Calculated properties

Within transition-state theory on optB88-vdW//r²SCAN+rVV10, methoxo(methyl)bis(methylcyclopentadienyl)hafnium adsorbed on (0001)-oriented 4H-SiC whose topmost Si atoms each carry one OH (0.98 nm² cell) (remark: not checked against measurements; on the hexagonally stacked one of this polytype's two terraces) is found to have an Arrhenius activation energy of molecular desorption at 250 °C of 0.91 eV, a log10[k_des,mol (s⁻¹)] at 150 °C of 7.8, a log10[k_des,mol (s⁻¹)] at 250 °C of 9.9, a log10[k_des,mol (s⁻¹)] at 350 °C of 11.3 and a log10[k_des,mol (s⁻¹)] at 450 °C of 12.3.
Within transition-state theory on rev-vdW-DF2//r²SCAN+rVV10, the reaction Ru(tmm)(CO)3 → C7H5O3Ru* + H* (by C-H scission, and then H2O leaves to the gas; Ru(tmm)(CO)3 = tricarbonyl(trimethylenemethane)ruthenium) at a full inhibitor layer of butanethiol (bound by BuSH + OH* → C4H9S* + H2O; 5.7 per nm²), less one molecule per cell, on model of the native oxide film on cobalt, wurtzite CoO(0001) with bridging OH at a surface density of 5.7 nm⁻² (1.40 nm² cell, gas at 10 Pa) (remark: not checked against measurements; from a constrained structure, not a true saddle; the highest top is that of the by-product's leaving; the true top may be higher; this method nearly closes the oxide's gap; with estimated vibrations) is found to have a log10[k(250 °C)/s⁻¹] for the adsorbed precursor state reacting of -19.2.
The reaction Ru(PhEt)(Et-chd·H)* + H2 → RuH(PhEt)* + Et-chd·H2 on hydroxylated monoclinic ZrO2(-111), with 4.5 bridging OH per nm², carrying the product of O-H* + Ru(PhEt)(Et-chd) → O-Ru(PhEt)(Et-chd·H)* (1.33 nm² cell) was studied in r²SCAN+rVV10 (remark: not checked against measurements), where its final-state energy with products adsorbed, relative to reactants at infinite separation equals -0.35 eV, its net reaction energy with reactants and products at infinite separation equals -0.23 eV and its desorption energy E_des of the gas-phase product equals 0.13 eV.
The reaction Ru(tmm)(CO)3 → Ru(tmm)(CO)2* + CO (Ru(tmm)(CO)3 = tricarbonyl(trimethylenemethane)ruthenium) on Si(100)-2×1 fully covered by H–Si–Si–NH₂ dimers with the same orientation along the row (1.18 nm² cell) was studied in r²SCAN+rVV10 (remark: this method missed its lab check on barriers), where its activation energy E_a referenced to the adsorbed state equals 1.71 eV and its transition-state energy referenced to the reactants at infinite separation equals 1.21 eV.
The reaction O-H* + SiH(NMe2)3 → O-SiH(NMe2)2* + HNMe2 (SiH(NMe2)3 = tris(dimethylamino)silane) at a full inhibitor layer of (dimethylamino)trimethylsilane (bound by SiMe3(NMe2) + H* → SiC3H9* + C2H7N; 0.7 per nm²) on amorphous SiO₂ with a methylated surface, used as a model of SiOCH, having 2.8 Si-CH₃ and 1.4 OH per square nanometer (1.45 nm² cell, gas at 10 Pa) was studied in transition-state theory on r²SCAN+rVV10 (remark: not checked against measurements; one patch of a glass that a learned potential made; the slab may have a lower form; with estimated vibrations), where its log10 of the net turnover frequency in s⁻¹ at 150 °C, neglecting competing reactions equals -19.7, its log10 of the net turnover frequency in s⁻¹ at 250 °C, neglecting competing reactions equals -16.6 and its log10 of the net turnover frequency in s⁻¹ at 350 °C, neglecting competing reactions equals -14.4.
Within transition-state theory on HSE06-D3(BJ)//r²SCAN+rVV10, tetrakis(dimethylamido)hafnium adsorbed on a full inhibitor layer of pinacolborane (bound by HBpin + H* → BC6H12O2* + H2; 3.3 per nm²), less one molecule per cell, on OH-terminated amorphous HfO₂ (6.7 OH nm⁻²) (1.19 nm² cell, gas at 10 Pa) (remark: not checked against measurements; one patch of a glass that a learned potential made; with estimated vibrations) is found to have a log10 θ_mol,eq (fractional, non-reactive) at 250 °C of -6.6.
H2O adsorbed on a full inhibitor layer of aniline (bound by aniline + OH* → C6H6N* + H2O; 3.8 per nm²) on disordered RuO2 layer on Ru(0001), with 3.8 OH per nm² (a model of ruthenium's native oxide) (1.57 nm² cell, gas at 10 Pa) was studied in transition-state theory on optB88-vdW//r²SCAN+rVV10 (remark: r2SCAN+rVV10 missed its lab check on layers' densities and losses; its electronic state is in doubt; one patch of a glass that a learned potential made), where its log10 θ_mol,eq (fractional, non-reactive) at 250 °C equals -2.7.
Within rev-vdW-DF2//r²SCAN+rVV10, the reaction Ir(MeCp)(chd) → Ir(chd)* + MeCp* (Ir(MeCp)(chd) = (1,3-cyclohexadiene)(methylcyclopentadienyl)iridium) on bare Cu(111) slab (0.88 nm² cell) (remark: r2SCAN+rVV10 missed its lab check on barriers) is found to have an activation energy E_a referenced to the adsorbed state of 0.93 eV and a transition-state energy referenced to the reactants at infinite separation of 0.26 eV.
The reaction [C6H6N]* + Ru(acac)2(CO)2 → [C6H6N]Ru(acac)2(CO)* + CO (Ru(acac)2(CO)2 = bis(acetylacetonato)dicarbonylruthenium) at a full inhibitor layer of aniline (bound by aniline → C6H6N* + ½ H2; 4.5 per nm²), less one molecule per cell, on clean TiN(100) (1.78 nm² cell, gas at 10 Pa) was studied in transition-state theory on rev-vdW-DF2//r²SCAN+rVV10 (remark: not checked against measurements; with estimated vibrations), where its log10 of the net turnover frequency in s⁻¹ at 150 °C, neglecting competing reactions equals -31.3, its log10 of the net turnover frequency in s⁻¹ at 250 °C, neglecting competing reactions equals -26.4 and its log10 of the net turnover frequency in s⁻¹ at 350 °C, neglecting competing reactions equals -22.9.
Within r²SCAN+rVV10, the reaction C3H9OSi* + H* → C3H10OSi at a full inhibitor layer of (dimethylamino)trimethylsilane (bound by SiMe3(NMe2) + H* → SiC3H9* + C2H7N; 2.8 per nm²) on wurtzite ZnO(0001) surface hydroxylated with 5.6 OH/nm² at bridging sites (1.44 nm² cell) (remark: the polar slab has an unscreened field; the saddle may be that of another motion) is found to have a QTAIM charge of the reacting H atom at the transition state of 0.59 e.
Within rev-vdW-DF2//r²SCAN+rVV10, the reaction Ru(tmm)(CO)3 → Ru(tmm)(CO)2* + CO (Ru(tmm)(CO)3 = tricarbonyl(trimethylenemethane)ruthenium) on β-Si₃N₄(0001) covered with Cl (6.0 nm⁻²) and NH (6.0 nm⁻²) (1.50 nm² cell) (remark: not checked against measurements) is found to have a final-state energy with products adsorbed, relative to reactants at infinite separation of 1.30 eV, a net reaction energy with reactants and products at infinite separation of 1.36 eV and a desorption energy E_des of the gas-phase product of 0.07 eV.
Within transition-state theory on r²SCAN+rVV10, the reaction AlEt3 → AlEt2* + Et* (AlEt3 = triethylaluminium) at a full inhibitor layer of butanethiol (bound by BuSH → C4H9S* + ½ H2; 5.7 per nm²), less one molecule per cell, on bare Ru(0001) slab (1.57 nm² cell, gas at 10 Pa) (remark: not checked against measurements; from a constrained structure, not a true saddle; the top may be a constrained point on the way into the layer; with estimated vibrations) is found to have an Arrhenius activation energy referenced to the adsorbed state at 250 °C of 0.47 eV, a lg(A/s⁻¹) for the forward reaction of the adsorbed reactant, T = 250 °C of 11.1, a log10[k(250 °C)/s⁻¹] for the adsorbed precursor state reacting of 6.5, a log k_b (base 10, backward reaction, s⁻¹) at 250 °C of 6.6 and a log10 of the one-way (forward) rate per site in s⁻¹ at 250 °C, with no reverse reaction of -2.3.
H2 adsorbed on a full inhibitor layer of 1-octanethiol (bound by OctSH + OH* → C8H17S* + H2O; 4.5 per nm²) on OH-terminated amorphous Al₂O₃ (7.2 OH nm⁻²) (1.11 nm² cell, gas at 10 Pa) was studied in transition-state theory on HSE06-D3(BJ)//r²SCAN+rVV10 (remark: r2SCAN+rVV10 missed its lab check on layers' densities and losses; one patch of a glass that a learned potential made; the slab has a lower form), where its log10 θ_mol,eq (fractional, non-reactive) at 250 °C equals -9.1.
The reaction MoCl5 → MoCl4* + Cl* at a full inhibitor layer of butanal (bound by butanal → C4H7O* + ½ H2; 6.1 per nm²), less one molecule per cell, on bare Co(0001) slab (1.47 nm² cell, gas at 10 Pa) was studied in transition-state theory on optB88-vdW//r²SCAN+rVV10 (remark: not checked against measurements; a higher saddle may lie on the way; its electronic state is in doubt; no saddle was found; the adsorbed precursor is ionized, so this holds only at about one per cell; the inhibitors move aside, over an unknown barrier; the product can fall back, so it assumes a further step that takes 1 s; the products lie above the transition state; the rate leaves out the wait in a deeper state, so may be far too fast; the reference layer relaxed to a lower form; with estimated vibrations), where its log10 of the net turnover frequency in s⁻¹ at 250 °C, neglecting competing reactions equals -3.2, its log10 of the net turnover frequency in s⁻¹ at 400 °C, neglecting competing reactions equals -5.6 and its log10 of the net turnover frequency in s⁻¹ at 550 °C, neglecting competing reactions equals -7.1.
Within r²SCAN+rVV10, the reaction MoO2(acac)* + H2 → MoHO(OH)(acac)* on amorphous MoO3 with 4.1 OH per nm² (a model of molybdenum's native oxide), carrying the product of O-H* + MoO2(acac)2 → O-MoO2(acac)* + Hacac (1.46 nm² cell) (remark: not checked against measurements; a structure isn't fully relaxed; one patch of a glass that a learned potential made; the precursor's own reaction is doubtful) is found to have an activation energy E_a referenced to the adsorbed state of 1.83 eV.
The reaction Mo(CO)6 → Mo(CO)5* + CO* on bare TiC(100) (1.21 nm² cell) was studied in rev-vdW-DF2//r²SCAN+rVV10 (remark: r2SCAN+rVV10 missed its lab check on barriers; the saddle may be that of another motion), where its activation energy E_a referenced to the adsorbed state equals 0.69 eV and its transition-state energy referenced to the reactants at infinite separation equals -0.49 eV.
A full inhibitor layer of (dimethylamino)dimethyl(3,3,3-trifluoropropyl)silane (bound by SiMe2(C2H4CF3)(NMe2) → SiC7H15NF3* + ½ H2) on bare Mo(110) slab (1.54 nm² cell, 2.0 molecules per nm²) was studied in r²SCAN+rVV10, where its mean surface-adsorbate C-Mo bond length equals 2.36 angstrom, its mean surface-adsorbate N-Mo bond length equals 2.44 angstrom, its Bader charge of the largest adsorbed moiety of a molecule, averaged over the molecules equals -0.69 e and its difference in cell dipole moment, inhibited minus uninhibited surface (positive if its positive end points outward) equals 0.75 e Å.
Within r²SCAN+rVV10, the reaction Hf(NMe2)4 → Hf(NMe2)3* + NMe2* (Hf(NMe2)4 = tetrakis(dimethylamido)hafnium) at a full inhibitor layer of (dimethylamino)dimethyl(3,3,3-trifluoropropyl)silane (bound by SiMe2(C2H4CF3)(NMe2) → SiC6H13NF3* + CH3*; 1.3 per nm²) on bare W(110) slab (1.48 nm² cell) (remark: not checked against measurements; the inhibitors move aside, over an unknown barrier) is found to have a final-state energy with products adsorbed, relative to reactants at infinite separation of -0.81 eV.